Formula & Space group & Case & Functional & Result \\
\hline
monoclinic Ni3Pt2 & C2/m, No. 12 & (100) face, 11.2-Å-thick slab & DFT-PBE & average nearest-neighbour interatomic distance 2.565 Å; vertical distance between the film's topmost and bottommost nuclei 10.22 Å; minimum interatomic distance 2.536 Å \\
monoclinic TaTiGe2Si2 & C2, No. 5 & (100) face, 8.5-Å-thick slab & DFT-PBEsol & average nearest-neighbour interatomic distance 2.562 Å; vertical distance between the film's topmost and bottommost nuclei 6.791 Å; minimum interatomic distance 2.539 Å \\
hexagonal NbS2 & P63/mmc, No. 194 & sheet, 3-layer-thick film & PBE+D3(BJ) & average nearest-neighbour interatomic distance 2.466 Å; vertical height h between the lowest and highest atoms 14.75 Å; mean spacing of neighbouring layers 5.802 Å \\
monoclinic SiC & Cm, No. 8 & (010) face, 4.2-Å-thick slab & DFT-PBE & average nearest-neighbour interatomic distance 1.683 Å; vertical distance between the film's topmost and bottommost nuclei 2.986 Å; minimum interatomic distance 1.410 Å \\
rhombohedral PtPdSTe & R3m, No. 160 & sheet, 3-layer-thick film & r2SCAN+D3(BJ) & average nearest-neighbour interatomic distance 2.467 Å; vertical height h between the lowest and highest atoms 16.39 Å; mean spacing of neighbouring layers 6.315 Å \\
Al3Ga5Te4Se2S2 & - & sheet & DFT-PBEsol & average nearest-neighbour interatomic distance 2.459 Å; vertical height h between the lowest and highest atoms 5.143 Å; lattice constant a 7.740 Å; lattice parameter b 13.32 Å; mean separation ⟨d⟩ between gallium and its 4 closest neighbors 2.533 Å; mean separation ⟨d⟩ between aluminum and its 4 closest neighbors 2.509 Å \\
orthorhombic AlCuNi2 & Pmm2, No. 25 & (110) face, 8.3-Å-thick slab & DFT-PBEsol & average nearest-neighbour interatomic distance 2.432 Å; vertical distance between the film's topmost and bottommost nuclei 6.638 Å; minimum interatomic distance 2.389 Å \\
monoclinic Si2GeN4 & P21/m, No. 11 & (010) face, 4.5-Å-thick slab & DFT-PBE & average nearest-neighbour interatomic distance 1.707 Å; vertical distance between the film's topmost and bottommost nuclei 3.665 Å; minimum interatomic distance 1.620 Å \\
wurtzite InSb & P63mc & (10-10) surface, 8.1 Å film & DFT-PBE & average nearest-neighbour interatomic distance 2.825 Å; vertical distance between the film's topmost and bottommost nuclei 6.073 Å; minimum interatomic distance 2.788 Å \\
orthorhombic NiPdGe2 & Pmn21, No. 31 & (100) face, 5.3-Å-thick slab & DFT-PBEsol & average nearest-neighbour interatomic distance 2.355 Å; vertical distance between the film's topmost and bottommost nuclei 3.546 Å; minimum interatomic distance 2.297 Å \\
PdCu5 & C2/m & (100) surface, 12.7 Å film & DFT-PBE & average nearest-neighbour interatomic distance 2.561 Å; vertical distance between the film's topmost and bottommost nuclei 10.67 Å; minimum interatomic distance 2.524 Å \\
columbite TiO2 & - & (100) face, 9.1-Å-thick slab & DFT-PBEsol & average nearest-neighbour interatomic distance 1.835 Å; vertical distance between the film's topmost and bottommost nuclei 8.846 Å; minimum interatomic distance 1.767 Å \\
tetragonal AlTh2 & I4/mcm, No. 140 & (101) face, 6.7-Å-thick slab & DFT-r2SCAN & average nearest-neighbour interatomic distance 3.048 Å; vertical distance between the film's topmost and bottommost nuclei 5.099 Å; minimum interatomic distance 2.849 Å \\
rhombohedral ordered GaAs0.5Sb0.5 & R3m, No. 160 & (11-20) face, 10.4-Å-thick slab & DFT-PBEsol & average nearest-neighbour interatomic distance 2.510 Å; vertical distance between the film's topmost and bottommost nuclei 9.231 Å; minimum interatomic distance 2.416 Å \\
monoclinic VHfSe4 & P2/m, No. 10 & sheet, 1-layer & PBE+D3(BJ) & average nearest-neighbour interatomic distance 2.559 Å; vertical height h between the lowest and highest atoms 3.252 Å; lattice constant a 3.536 Å; lattice parameter b 6.146 Å \\
orthorhombic GaPtCa & Pnma, No. 62 & (010) face, 6.6-Å-thick slab & DFT-r2SCAN & average nearest-neighbour interatomic distance 2.652 Å; vertical distance between the film's topmost and bottommost nuclei 4.354 Å; minimum interatomic distance 2.519 Å \\
B1 ZnO & - & (110) face, 9.1-Å-thick slab & DFT-PBEsol & average nearest-neighbour interatomic distance 2.046 Å; vertical distance between the film's topmost and bottommost nuclei 7.451 Å; minimum interatomic distance 2.021 Å \\
SrPd2Ge2 & I4/mmm & (100) surface, 8.7 Å film & DFT-r2SCAN & average nearest-neighbour interatomic distance 2.622 Å; vertical distance between the film's topmost and bottommost nuclei 6.845 Å; minimum interatomic distance 2.460 Å \\
TiIrO4 & P21/c & (010) surface, 4.8 Å film & DFT-PBEsol & average nearest-neighbour interatomic distance 1.868 Å; vertical distance between the film's topmost and bottommost nuclei 4.013 Å; minimum interatomic distance 1.791 Å \\
FeSi-type BeAu & - & (001) face, 4.7-Å-thick slab & DFT-r2SCAN & average nearest-neighbour interatomic distance 2.330 Å; vertical distance between the film's topmost and bottommost nuclei 2.744 Å; minimum interatomic distance 2.330 Å \\
wurtzite GaSb & P63mc, No. 186 & (10-10) face, 7.5-Å-thick slab & DFT-PBEsol & average nearest-neighbour interatomic distance 2.611 Å; vertical distance between the film's topmost and bottommost nuclei 5.581 Å; minimum interatomic distance 2.578 Å \\
chalcopyrite CuGaSe2 & I-42d & (110) surface, 3.9 Å film & DFT-PBEsol & average nearest-neighbour interatomic distance 2.349 Å; vertical distance between the film's topmost and bottommost nuclei 2.812 Å; minimum interatomic distance 2.321 Å \\
In2NP & - & (100) film, ~8 Å thick, indexed on the ordered crystal's axes, outermost P replaced by As & DFT-PBEsol & average nearest-neighbour interatomic distance 2.220 Å; vertical height h between the lowest and highest atoms 6.987 Å; nearest-neighbour distance from a substitution site to the rest of the slab 2.600 Å \\
rhombohedral NbTiCN & R3m, No. 160 & (11-20) face, 6.2-Å-thick slab & DFT-PBE & average nearest-neighbour interatomic distance 2.050 Å; vertical distance between the film's topmost and bottommost nuclei 4.681 Å; minimum interatomic distance 1.967 Å \\